crystal  space group  case  functional  surface energy per unit area [J m-2]
trigonal FeZrCl₆ (0001) surface  P3̄1c  -  r²SCAN+rVV10  0.1
hexagonal ScRuGe (112̄1) surface  P6̄2m  -  r²SCAN+rVV10  2.1
triclinic Ag₈Hg₁₆AuIn₇Se₃₂ (101) surface  P1  -  r²SCAN+rVV10  0.3
TmCoGe  Pnma  (101) surface  DFT-r2SCAN  1.3
orthorhombic Zr₂CuGe₄ (111) surface  Cmcm  -  DFT-r2SCAN  1.5
trigonal CaAlGe₂ (101̄2) surface  P3̄m1  -  DFT-r2SCAN  0.6
rhombohedral Hg₄In₅Se (111) surface  R3̄m  -  r²SCAN+rVV10  0.5
BiAsTeSe2  R3m  (0001) surface  r²SCAN+rVV10  0.2
monoclinic Hg₈Cd₇SnO₁₆ (130) surface  C2/m  -  DFT-r2SCAN  0.5
triclinic Fe₈(AsO₄)(PO₄)₇ (101) surface  P1  -  r²SCAN+U  0.7
cubic TiTa₂Mo (110) surface  F4̄3m  -  DFT-r2SCAN  2.4
trigonal EuGeBr (0001) surface  P3̄m1  -  r²SCAN+rVV10  0.1
hexagonal LaRh₆Sb₄ (112̄1) surface  P6̄m2  -  DFT-r2SCAN  1.3
tetragonal MnCo₂Ga₄ (102) surface  P4/mmm  -  DFT-r2SCAN  1.6
hexagonal LaSm₃ (0001) surface  P6₃/mmc  -  DFT-r2SCAN  0.8
hexagonal Ta₂V₃Si (101̄1) surface  P6₃/mmc  -  DFT-r2SCAN  2.8